Ti4VGe3 (P6322) / r2SCAN meta-GGA / formation energy: -0.71 eV per atom
CsNbCl6 (caesium hexachloroniobate(V)) (C2/c) / r2SCAN+rVV10 / formation energy: -1.86 eV per atom
Tl2Ho6C (Fm-3m) / r2SCAN meta-GGA / formation energy: -0.47 eV per atom
Ni2NaGe (P6_3/mmc) / r2SCAN meta-GGA / formation energy: -0.11 eV per atom
ZnSiN2 (I-42d) / r2SCAN meta-GGA / formation energy: -0.96 eV per atom
Hg2Ag3CuTm4 (Amm2) / r2SCAN meta-GGA / formation energy: -0.37 eV per atom
SmTiGe (I4/mmm) / r2SCAN meta-GGA / formation energy: -0.79 eV per atom
Sc2YS4 (Cmmm) / r2SCAN meta-GGA / formation energy: -2.21 eV per atom
TiSnO4 (Cmm2) / r2SCAN+rVV10 / formation energy: -2.65 eV per atom
Y4Te7 (C2/m) / r2SCAN+rVV10 / formation energy: -1.49 eV per atom
BaY2CoO5 (P21/c) / r2SCAN+U / formation energy: -3.15 eV per atom
Tl3KSe2 (C2/m) / HSE06 hybrid DFT / formation energy: -0.59 eV per atom
gudmundite (FeSbS) / r2SCAN meta-GGA / formation energy: -0.25 eV per atom
In2BiTe (R-3m) / r2SCAN+rVV10 / formation energy: -0.19 eV per atom
ScCe6O12 (R-3) / r2SCAN meta-GGA / formation energy: -3.75 eV per atom
Zn2PbO4 (Imma) / HSE06 hybrid DFT / formation energy: -1.17 eV per atom
La2SbI2 (P-3m1) / rev-vdW-DF2 / formation energy: -1.43 eV per atom
WRh2O6 (P4_2/mnm) / HSE06 hybrid DFT / formation energy: -1.44 eV per atom
Nb4ZnSi (P4/mcc) / r2SCAN meta-GGA / formation energy: -0.34 eV per atom
LaHBr2 (P6_3/mmc) / r2SCAN+rVV10 / formation energy: -1.83 eV per atom
CaRbSb (P4/nmm) / rev-vdW-DF2 / formation energy: -0.85 eV per atom
Sc4AsTe3 (P6_3/mmc) / r2SCAN+rVV10 / formation energy: -1.46 eV per atom
ZnCrO4 (zinc chromate(VI)) (Cmcm) / HSE06+D3 / formation energy: -1.48 eV per atom
VRu4Ga3 (I4/mmm) / r2SCAN meta-GGA / formation energy: -0.45 eV per atom
TiSc4N5 (I4/m) / r2SCAN meta-GGA / formation energy: -2.13 eV per atom
Fe6ScGe4 (R-3m) / r2SCAN meta-GGA / formation energy: -0.23 eV per atom
Sn6Mn6Dy (P6/mmm) / r2SCAN meta-GGA / formation energy: -0.19 eV per atom
Pd2LaO4 (I4_1/a) / r2SCAN meta-GGA / formation energy: -1.78 eV per atom
Pd13Se2 (P-1) / r2SCAN meta-GGA / formation energy: -0.08 eV per atom
SrBa2TeO6 (R-3) / r2SCANh / formation energy: -2.56 eV per atom
GaNi2S3 (Cc) / DFT (PBEsol) / formation energy: -0.50 eV per atom
WYN2 (P-1) / r2SCAN+rVV10 / formation energy: -1.14 eV per atom